MoSSe, 2D form / HSE06@PBE (remark: doubtful) / ionisation energy: 6.15 eV
Sn4Se3Te, 2D form / SCAN+rVV10 / ionisation energy: 4.50 eV
copper(II) chloride, 2D form, -1.2% uniaxial strain in its plane, at right angles to a shortest lattice vector / GGA-PBEsol / ionisation energy: 6.43 eV
cadmium fluoride, 2D form / GGA-PBEsol / ionisation energy: 8.69 eV
antimony trisulfide, 2D form, -1.6% uniaxial strain along a shortest lattice vector / r2SCAN meta-GGA / ionisation energy: 5.64 eV
CoCrS2Br2, 2D form, -2% uniaxial strain along a shortest lattice vector / GGA-PBEsol / ionisation energy: 5.62 eV
In2BrI, 2D form / MS2 (remark: doubtful) / ionisation energy: 5.79 eV
SnSSe, 2D form / GGA-PBEsol (remark: doubtful) / ionisation energy: 6.29 eV
Ge2SeTe, 2D form / HSE06 hybrid DFT (remark: doubtful) / ionisation energy: 4.23 eV
Ga4TeSeS2, 2D form, -0.75% uniaxial strain along a shortest lattice vector / HSE06+D3(BJ) (remark: doubtful) / ionisation energy: 5.92 eV
YTeCl, sheet, on the lattice of BiTeCl / GGA-PBEsol (remark: doubtful) / ionisation energy: 6.14 eV
GaB3N2P2, 2D form / r2SCAN meta-GGA (remark: doubtful) / ionisation energy: 5.31 eV
Sn3S4Se2, sheet, +0.75% biaxial strain in its plane / HSE06@PBE / ionisation energy: 6.76 eV
Sn2ZrS6, 2D form / r2SCAN meta-GGA / ionisation energy: 7.00 eV
PbFI, 2D form, +2% uniaxial strain in its plane, at right angles to a shortest lattice vector, other dimensions held / DFT-LDA / ionisation energy: 6.69 eV
Hf3TiS8, 2D form, +3% biaxial strain in its plane / GGA-PBEsol / ionisation energy: 6.37 eV